(20-21) 6H-carborundum surface; r2SCAN (remark: may be polar); surface energy: 3.57 J/m²; vs experimental value: SiC (phase not stated): mean surface energy = 2.8 J/m² (ceramic)
(111) PtGaGe surface (F-43m, cubic); RPBE (remark: on the Ge side of (111), next to Ge and Pt); energy of O2's fragments side by side in RPBE: -2.15 eV
Hf4NbN5 (R3m, rhombohedral); r2SCAN; shear modulus: 171 GPa; Young's modulus: 427 GPa
(211) Zr4PdGa surface (I422, tetragonal); RPA, on RPBE's structures; adsorption energy of CO in the RPA: -3.32 eV
Ni7Si3 (C2/m, monoclinic); r2SCAN+rVV10; bulk modulus: 224 GPa
CdGaBO4 (Pnma, orthorhombic); HSE06; calculated band gap: 4.28 eV
CaGe4O9 (C2, monoclinic); HSE06; calculated least direct gap: 5.17 eV
Y2Si4CN6 (P2_1/c, monoclinic); an estimate of Ce³⁺'s light (r2SCAN+U ΔSCF and a learned potential's force constants, scaled to measurement); estimated energy of Ce³⁺'s 5d-4f emission: 2.22 eV
Ba3Bi4 (Cmcm); r2SCAN+rVV10; bulk modulus: 34 GPa
Ga2Al4O8(O2) (Pnnm, orthorhombic); HSE06; calculated least direct gap: 5.70 eV
(101) MnP-type chromium(III) phosphide surface (Pnma, orthorhombic); RPBE (remark: on (101), nearest to Cr and P); barrier to splitting gaseous CO in RPBE: 1.16 eV; barrier to splitting adsorbed CO in RPBE: 2.58 eV; transition-state energy for splitting CO in RPBE: 1.16 eV
mu-Mo6Fe7; PBEsol; density: 9.94 g/cm³; energy above competing phases: 4 meV/atom; states at Fermi level: 0.97 per eV per atom
ZrMnGe2 (Pbam, orthorhombic), double counting: fixed, kelvin: 600; r2SCAN+DMFT at 600 K with a fixed double counting, paramagnetic; paramagnet's gap by DMFT: 0.0 eV; paramagnet's largest lasting local moment along one axis by DMFT: 1.67 μB; largest instantaneous local moment along one axis by DMFT: 2.53 μB
defect chalcopyrite ZnGa2Te4 (I-4); HSE06; calculated least direct gap: 1.99 eV; calculated band gap with spin-orbit coupling: 1.50 eV; vs experimental value: band gap = 1.35 eV (defect chalcopyrite, 298 K)
TbNiGe3 (Cmmm); r2SCAN; volume: 17.9 Å³ per atom
CoNi6Cu (R-3m, rhombohedral); r2SCAN; formation energy: 0.02 eV per atom
Ni7PdSi8 (P-1, triclinic), F_i; r2SCAN; binding energy of one added F atom: -0.02 eV; volume that one added F atom takes up: 15.3 Å³; change of the cell's net moment with one F atom added: 0.00 μB
BaTa2O6 (P-31m); r2SCAN; electronic permittivity: 3.70; lowest optical vibration at Γ: 17 cm⁻¹; highest vibration at Γ, with the longitudinal shift: 773 cm⁻¹
InAl3P4 (P-43m, cubic); r2SCANh; magnetic moment: 0.00 μB per atom
SrCu2GeSe4 (Ama2, orthorhombic); r2SCAN+rVV10; bulk modulus: 50 GPa
EuI3 (europium triiodide) (Cmcm, orthorhombic); r2SCAN+rVV10; volume: 37.8 Å³ per atom
Hf3Cu4Ge2 (P-62m), (11-21) surface; RPBE; adsorption energy of N by RPBE: -1.68 eV
BaHf4N6 (Cmcm, orthorhombic); HSE06 with spin-orbit coupling where it matters, averaged at 300 K, over all directions; mean hole mass in HSE06: 1.40 mₑ
PbCN2 (lead carbodiimide) (R-3m, rhombohedral); r2SCAN+rVV10; density: 6.02 g/cm³; energy above competing phases: 92 meV/atom; cohesive energy: 5.03 eV/atom; vs experimental value: PbCN2 (Pnma): density = 6.6 g/cm³ (293 K)
(100) grossite monocalcium dialuminate surface; the study of adsorption in HSE06 (starting from r2SCAN's structures); adsorption energy of H by HSE06: 2.28 eV
V4SiC2 (Cmcm, orthorhombic); r2SCAN; elongation of the equilibrium shape: 1.2; flatness of the equilibrium shape: 1.04; share of the equilibrium shape on its main form of face: 61 %; mean surface energy of the equilibrium shape: 2.27 J/m²; formation energy of a 5 nm particle: -0.400 eV per atom; sphericity of the equilibrium shape: 0.87
(10-10) NiAs-type cobalt monoantimonide surface; r2SCAN+rVV10; surface energy: 1.53 J/m²
Tc2Ge (I4/mmm, tetragonal); r2SCAN; density: 10.68 g/cm³; energy above competing phases: 10 meV/atom; cohesive energy: 5.58 eV/atom; states at Fermi level: 0.50 per eV per atom
osarsite (OsAsS) (P2_1/c, monoclinic), neutral V_As, As-rich; r2SCAN+rVV10; formation energy: 4.17 eV
Na2CdGe2Se6 (Cc), interstitial Co; r2SCAN+rVV10; binding energy of one added Co atom: -1.53 eV; volume that one added Co atom takes up: 7.9 Å³; change of the cell's net moment with one Co atom added: 1 μB
SrCaP2 (P-62m, hexagonal); r2SCAN; formation energy: -1.27 eV per atom
Pd2Ag (I4/mmm, tetragonal), neutral V_Pd; r2SCAN with the RPA's correction; energy of a vacancy of Pd with the RPA's correction: 1.58 eV